Simulation summary

Within HSE06, a (100)-oriented Li$_5$CuO$_4$ surface (P-1, no. 2) (6.6 Å thin film) is found to have a surface energy σ of 0.57 J m-2.
Within r2SCAN, the (11-20) surface of Zr2B (R3m) (7.9 Å film) (remark: doubtful: the cells may differ in a second way, such as a distortion that only some of them made, so their differences needn't come from the stated change) is found to have a surface energy σ of 2.12 J m-2.
Within HSE06, the (11-20) surface of Mg2PtAl (P63/mmc) (10.9 Å film) (remark: doubtful: it includes the strain energy of another functional's geometry) is found to have a surface energy σ of 1.34 J m-2.
Within r2SCAN, the (110) surface of PtNiCu3 (Imm2) (6.3 Å film) is found to have a surface energy σ of 1.65 J m-2.
Within mBEEF, a (0001)-oriented Ag$_4$In surface (R-3m, no. 166) (11.7 Å thin film) (remark: doubtful: it includes the strain energy of another functional's geometry) is found to have a surface energy σ of 0.75 J m-2.
Within LDA, the (010) surface of Nb5Mo (Cmmm) (6.8 Å film) (remark: doubtful: it includes the strain energy of another functional's geometry) is found to have a surface energy σ of 2.66 J m-2.
Within HSE06, the (001) surface of V2TaNbO8 (Immm) (10.0 Å film) (remark: doubtful: it includes the strain energy of another functional's geometry) is found to have a surface energy σ of 0.58 J m-2.
a (110)-oriented Ti$_3$Ru$_2$ surface (P4/mmm, no. 123) (6.5 Å thin film) was studied in MACE-MPA-0 (machine-learned potential), where its surface energy σ equals 2.24 J m-2.
Within r2SCAN, a (010)-oriented SrNi$_5$P$_2$ surface (Immm, no. 71) (12.9 Å thin film) is found to have a surface energy σ of 1.51 J m-2.
The (110) surface of Pd3NiCu2 (P4/mmm) (6.2 Å film) was studied in PBEsol, where its surface energy σ equals 1.84 J m-2.
a (010)-oriented ordered HgSe$_{0.6}$Te$_{0.4}$ surface (Imm2, no. 44) (11.1 Å thin film) was studied in HSEsol (remark: doubtful: it includes the strain energy of another functional's geometry), where its surface energy σ equals 0.23 J m-2.
a (100)-oriented ordered In$_{0.6}$Ga$_{0.4}$As$_{0.4}$Sb$_{0.6}$ surface (I-4m2, no. 119) (4.4 Å thin film) was studied in r2SCAN, where its surface energy σ equals 0.42 J m-2.
Within PBEsol, a (10-10)-oriented RhAl$_2$ surface (P-62m, no. 189) (12.3 Å thin film) is found to have a surface energy σ of 1.91 J m-2.
a (10-10)-oriented RuIr surface (P-3m1, no. 164) (9.4 Å thin film) was studied in r²SCAN+rVV10 (remark: doubtful: it includes the strain energy of another functional's geometry), where its surface energy σ equals 3.39 J m-2.
a (100)-oriented CaPdAuAg surface (I-4m2, no. 119) (6.3 Å thin film) was studied in r2SCAN, where its surface energy σ equals 0.91 J m-2.
Within PET-MAD-S 1.6+D3(BJ) (machine-learned potential), a (110)-oriented Cs$_2$Sb surface (Pnma, no. 62) (8.8 Å thin film) is found to have a surface energy σ of 0.33 J m-2.